With HSE06, we obtain for an O vacancy plus N close to the interface between monoclinic-phase HfO2(001) and amorphous SiO2 (distance from interface 1 into the amorphous SiO2: 0.6 Å) (remark: one site in one model; the defect moves or rebonds away from this site; includes a wider rearrangement of the stack; its depth differs with its charge; this method missed its lab check) a height of the +2/+1 charge-state transition level above the valence band maximum of monoclinic HfO2 of 1.75 eV.